At the RPBE level, hydrogen diffusion along the Σ11 (113)[1-10] symmetric tilt grain boundary in face-centered cubic gold (remark: the same calculation in r2SCAN missed its lab check) shows a [1-10] diffusion activation energy, migration plus any defect formation of 0.19 eV, a [33-2] diffusion activation energy, migration plus any defect formation of 0.22 eV, a minimum activation energy over directions, referenced to bulk diffusion of 0.04 eV and a segregation-corrected activation energy difference, Qgb + E_seg − Q_bulk (easiest direction) of -0.17 eV.
At the r²SCAN level, sulfur grain-boundary diffusion along the CSL Σ5 (210)[001] symmetric tilt boundary in face-centred cubic iridium (remark: this method missed its lab check) shows a [001] diffusion activation energy, migration plus any defect formation of 1.67 eV, a [1-20] diffusion activation energy, migration plus any defect formation of 1.95 eV, a minimum activation energy over directions, referenced to bulk diffusion of -1.05 eV and a segregation-corrected activation energy difference, Qgb + E_seg − Q_bulk (easiest direction) of -3.03 eV.
At the GGA-PBEsol level, phosphorus grain boundary diffusion in fcc rhodium at the Σ9 (221)[1-10] symmetric tilt GB (remark: the same calculation in r2SCAN missed its lab check) shows a [1-10] diffusion activation energy, migration plus any defect formation of 0.80 eV and a [11-4] diffusion activation energy, migration plus any defect formation of 3.13 eV.
According to r²SCAN, Cl diffusion along the [1-100] symmetric tilt boundary with a (11-21) boundary plane in hcp Ru (remark: this method missed its lab check) has a [1-100] diffusion activation energy, migration plus any defect formation of 2.91 eV, a [11-2-6] diffusion activation energy, migration plus any defect formation of 3.06 eV, a minimum activation energy over directions, referenced to bulk diffusion of -1.09 eV and a segregation-corrected activation energy difference, Qgb + E_seg − Q_bulk (easiest direction) of -2.22 eV.
According to RPBE, bcc W Σ9 (114)[1-10] symmetric tilt grain boundary, H diffusion (remark: the same calculation in r2SCAN missed its lab check) has a [1-10] diffusion activation energy, migration plus any defect formation of 0.23 eV, a [22-1] diffusion activation energy, migration plus any defect formation of 1.07 eV, a minimum activation energy over directions, referenced to bulk diffusion of 0.03 eV and a segregation-corrected activation energy difference, Qgb + E_seg − Q_bulk (easiest direction) of -0.99 eV.
According to r²SCAN, Cl diffusion along the Σ3 (110) twist grain boundary in bcc Mo (remark: this method missed its lab check) has a [1-12] diffusion activation energy, migration plus any defect formation of 2.57 eV, a [1-1-1] diffusion activation energy, migration plus any defect formation of 2.61 eV, a minimum activation energy over directions, referenced to bulk diffusion of -0.49 eV and a segregation-corrected activation energy difference, Qgb + E_seg − Q_bulk (easiest direction) of -1.11 eV.
At the r²SCAN level, Mg diffusion in bulk fcc Al (remark: this method missed its lab check) shows an activation enthalpy of diffusion, including any defect formation enthalpy of 1.44 eV.
At the RPBE level, cobalt diffusion along the CSL heterointerface of Cu(111) and O-terminated low-quartz SiO₂(0001) (matched at 4:1 surface cells, rotated by 0°, SiO2 strained by 2.8% and 2.8%) (remark: the same calculation in r2SCAN missed its lab check; an idealized interface) shows a [1-21] diffusion activation energy, migration plus any defect formation of 1.38 eV.
According to RPBE, Al diffusion along the coincidence interface of Ru(0001) with O-terminated α-quartz SiO2(0001) (matched at 13:4 surface cells, rotated by 13.9°, SiO2 strained by -0.9% and -0.9%) (remark: the same calculation in r2SCAN missed its lab check; an idealized interface; may depend on the cell's width) has a [2-1-10] diffusion activation energy, migration plus any defect formation of 1.83 eV, a [01-10] diffusion activation energy, migration plus any defect formation of 1.83 eV, a minimum activation energy over directions, referenced to bulk diffusion of -2.61 eV and a segregation-corrected activation energy difference, Qgb + E_seg − Q_bulk (easiest direction) of -5.12 eV.
According to RPBE, zinc diffusion along the CSL heterointerface of Rh(111) and O-terminated low-quartz SiO₂(0001) (matched at 13:4 surface cells, rotated by 13.9°, SiO2 strained by -1.5% and -1.5%) (remark: the same calculation in r2SCAN missed its lab check; an idealized interface) has a [-101] diffusion activation energy, migration plus any defect formation of 1.76 eV, a [1-21] diffusion activation energy, migration plus any defect formation of 1.76 eV, a minimum activation energy over directions, referenced to bulk diffusion of -1.49 eV and a segregation-corrected activation energy difference, Qgb + E_seg − Q_bulk (easiest direction) of -2.42 eV.
According to r²SCAN, C diffusion along the Σ17 (410)[001] symmetric tilt grain boundary in fcc Cu (remark: this method missed its lab check) has a [001] diffusion activation energy, migration plus any defect formation of 0.70 eV, a [1-40] diffusion activation energy, migration plus any defect formation of 1.48 eV, a minimum activation energy over directions, referenced to bulk diffusion of -0.46 eV and a segregation-corrected activation energy difference, Qgb + E_seg − Q_bulk (easiest direction) of -1.46 eV.
According to RPBE, N diffusion along the Σ7 (321)[-111] symmetric tilt grain boundary in bcc Ta (remark: the same calculation in r2SCAN missed its lab check) has a [-111] diffusion activation energy, migration plus any defect formation of 1.26 eV, a [1-45] diffusion activation energy, migration plus any defect formation of 1.95 eV, a minimum activation energy over directions, referenced to bulk diffusion of -0.13 eV and a segregation-corrected activation energy difference, Qgb + E_seg − Q_bulk (easiest direction) of -0.45 eV.
According to r²SCAN, Cl diffusion along the coincidence interface of Cu(111) with Al-terminated wurtzite AlN(0001) (matched at 13:9 surface cells, rotated by 13.9°, AlN strained by -2.2% and -2.2%) (remark: this method missed its lab check; an idealized interface; may depend on the cell's width) has a [-101] diffusion activation energy, migration plus any defect formation of 1.86 eV, a [1-21] diffusion activation energy, migration plus any defect formation of 1.86 eV, a minimum activation energy over directions, referenced to bulk diffusion of 0.41 eV and a segregation-corrected activation energy difference, Qgb + E_seg − Q_bulk (easiest direction) of -1.46 eV.
At the RPBE level, magnesium interfacial diffusion at the coincidence-lattice interface of Cu(111) against Ti(0001) (matched at 4:3 surface cells, rotated by 30°, Ti strained by -0.6% and -0.6%) (remark: the same calculation in r2SCAN missed its lab check; an idealized interface) shows a [-101] diffusion activation energy, migration plus any defect formation of 1.39 eV and a [1-21] diffusion activation energy, migration plus any defect formation of 1.39 eV.
According to r²SCAN, Th diffusion along the coincidence interface of Ir(111) with Ti-terminated TiN(111) (matched at 16:13 surface cells, rotated by 13.9°, TiN strained by 0.8% and 0.8%) (remark: this method missed its lab check; an idealized interface) has a [-101] diffusion activation energy, migration plus any defect formation of 2.79 eV, a [1-21] diffusion activation energy, migration plus any defect formation of 2.79 eV, a minimum activation energy over directions, referenced to bulk diffusion of -0.20 eV and a segregation-corrected activation energy difference, Qgb + E_seg − Q_bulk (easiest direction) of -0.90 eV.
According to GGA-PBEsol, C diffusion along the coincidence interface of Ru(0001) with Si-terminated 3C-SiC(111) (matched at 4:3 surface cells, rotated by 30°, SiC strained by 1.4% and 1.4%) (remark: the same calculation in r2SCAN missed its lab check; an idealized interface) has a [2-1-10] diffusion activation energy, migration plus any defect formation of 1.46 eV, a [01-10] diffusion activation energy, migration plus any defect formation of 1.46 eV, a minimum activation energy over directions, referenced to bulk diffusion of -0.12 eV and a segregation-corrected activation energy difference, Qgb + E_seg − Q_bulk (easiest direction) of -0.73 eV.
According to GGA-PBEsol, interphase-boundary diffusion of S along coincidence-matched Rh(111)/Al-terminated α-Al₂O₃(0001) (matched at 3:1 surface cells, rotated by 30°, Al2O3 strained by -2.2% and -2.2%) (remark: the same calculation in r2SCAN missed its lab check; an idealized interface; the cell's two interfaces act on each other across the thin layer) has a [-101] diffusion activation energy, migration plus any defect formation of 1.83 eV, a [1-21] diffusion activation energy, migration plus any defect formation of 1.83 eV, a minimum activation energy over directions, referenced to bulk diffusion of -0.67 eV and a segregation-corrected activation energy difference, Qgb + E_seg − Q_bulk (easiest direction) of -1.93 eV.